First-principles data

Q: What does GGA-PBEsol give for W2Mo2CrN5 (space group P3m1) (at a pressure of 15 GPa)?
A: The density of states within about 0.4 eV of the Fermi level is 0.589 states/eV per atom.

Q: What does DFT-LDA give for AuYO2 (space group R-3m) (remark: doubtful: it includes the strain energy of another functional's geometry)?
A: The energy of formation is -2.6 eV/atom.

Q: What does TASK give for GaBNAs (space group Pmm2)?
A: The density of states within about 0.2 eV of the Fermi level is 0.330 states/eV per atom and the mean Fermi velocity is 5.761 10⁵ m/s.

Task: estimate the GGA-PBEsol result for Ir2AlGa (space group Fm-3m).
Answer: density 14.66 g/cm³, mean distance to the nearest neighbour 2.606 Å, lattice constant a 6.019 Å and mean distance from the Al site to its 8 nearest neighbours 2.606 Å

Q: What does MACE-MPA-0 (machine-learned potential) give for B5P2AsSb2 (space group P1) (P1 ordering, 56% unlike pairs)?
A: The longitudinal speed of sound in a polycrystal is 6.650 km/s, the transverse speed of sound in a polycrystal is 3.450 km/s and the elastic Debye temperature is 469.6 K.

Task: estimate the PBE0 result for RbRhSe2 (space group R-3m).
Answer: volume 24 Å³/atom

Q: What does r²SCAN give for BeCd3TeS3 (space group Amm2) (using the BeHg3TeS3 cell parameters)?
A: The median energy of the optical transitions is 5.798 eV.

Q: What does r2SCAN+SOC give for Hf4GaO8 (space group F-43m) ((001) in-plane biaxial strain of -1%)?
A: The calculated band gap is 0.0 eV.

Q: What does WC give for InAlPAs (space group P3m1)?
A: The energy of formation is -0.3 eV/atom.

Task: estimate the LAK result for Ta2O5 (space group C2/m).
Answer: hole mass (harmonic mean over directions) 1.325 m_e

Task: estimate the PBEsol+DMFT result for Fe3Mn2Pt4Ni3 (space group P2/m) (remark: not the ground state).
Answer: largest lasting moment of a d shell in the paramagnet 3.457 μB and largest instantaneous moment of a d shell 3.646 μB

Task: estimate the HSE result for ThZrTiO6 (space group Cm) (-1.6% uniaxial deformation along [100]).
Answer: calculated band gap 5.0 eV

Q: What does GAM give for Co2NiPd (space group P4/nmm)?
A: The net moment is 1.2 μB/atom.

Q: What does r²SCAN give for BaTa4C6 (space group P4/mmm) (+2% uniaxial strain along [110], other dimensions held)?
A: The density of states within about 0.4 eV of the Fermi level is 0.489 states/eV per atom, the energy relative to the unstrained cell is 4.351 meV/atom and the uniaxial stress, positive in tension is 4.678 GPa.

Task: estimate the GGA-PBEsol result for TaNb2MoC4 (space group P1) (ordered, space group P1).
Answer: shear modulus (Hill average) 208.8 GPa, Young's modulus (Hill average) 516.4 GPa, highest zone-centre vibration of the computed cell 708.2 cm⁻¹, Poisson's ratio (Hill average) 0.236, longitudinal speed of sound in a polycrystal 7.851 km/s and transverse speed of sound in a polycrystal 4.612 km/s

Q: What does MACE-MPA-0 (machine-learned potential) give for Na2Rb2TeSe (space group Imma)?
A: The shear modulus (Hill average) is 7.89 GPa, the Young's modulus (Hill average) is 19.94 GPa, the Poisson's ratio (Hill average) is 0.265, the longitudinal speed of sound in a polycrystal is 2.849 km/s, the transverse speed of sound in a polycrystal is 1.612 km/s and the elastic Debye temperature is 157.9 K.

Task: estimate the vdW-DF2 result for PbGe3SSe3 (space group Cm) (-0.75% uniaxial strain along [010]).
Answer: energy relative to the unstrained cell 0.216 meV/atom and uniaxial stress, positive in tension -0.318 GPa

Task: estimate the PBEsol+DMFT result for LaCo (space group P63/mmc) (+1% biaxial strain in the (0001) plane, other dimensions held).
Answer: largest lasting moment of a d shell in the paramagnet 0.456 μB, largest instantaneous moment of a d shell 1.480 μB and mass enhancement of the quasiparticles 1.810

Task: estimate the MS0 result for InSe (space group I4/mmm).
Answer: volume 25 Å³/atom

Task: estimate the r2SCAN+rVV10 result for CuGa2AlO5 (space group P3m1).
Answer: energy of formation -1.9 eV/atom

Task: estimate the GGA-PBEsol result for BaZnBiH (space group P3m1).
Answer: calculated smallest direct gap 0.409 eV

Q: What does N12-SX give for Be5Fe (space group F-43m) (spins ferromagnetic)?
A: The calculated band gap is 0.0 eV.

Q: What does RPA@r2SCAN give for VCu2 (space group Immm)?
A: The energy of formation is 0.1 eV/atom.

Q: What does TASK give for K3WO4F (space group P-43m)?
A: The calculated band gap is 6.4 eV.

Task: estimate the HSE result for Ni4Cu3 (space group I4/mmm).
Answer: calculated band gap 0.0 eV

Q: What does SOGGA give for Co5PdNi2 (space group R3m) (at a pressure of 10 GPa)?
A: The net moment is 1.2 μB/atom.

Task: estimate the PET-MAD-S 1.6 (machine-learned potential) result for B6P5As (space group Cm).
Answer: lowest optical phonon at the zone centre (negative if imaginary) 160.2 cm⁻¹

Task: estimate the AM05 result for La4ScSbSe2 (space group P2/m).
Answer: calculated band gap 0.0 eV

Q: What does MACE-MPA-0 (machine-learned potential) give for Pt5InGe (space group P4/mmm) ((001) in-plane biaxial strain of -0.75%)?
A: The volume is 17 Å³/atom.

Q: What does MACE-MPA-0+D3(BJ) (machine-learned potential) give for SrNiH6 (space group R-3m)?
A: The shear modulus (Hill average) is 24.07 GPa, the Young's modulus (Hill average) is 61.56 GPa, the elastic constant C11 is 94.36 GPa, the elastic constant C12 is 31.87 GPa, the elastic constant C13 is 27.38 GPa and the elastic constant C33 is 63.53 GPa.

Task: estimate the GGA-PBEsol result for BaAl2ZrO6 (space group P2_1/c) ((001) in-plane biaxial strain of -2.4%).
Answer: volume 13 Å³/atom

Task: estimate the HSEsol+SOC result for PbSnZnS3 (space group I4mm).
Answer: calculated smallest direct gap 1.102 eV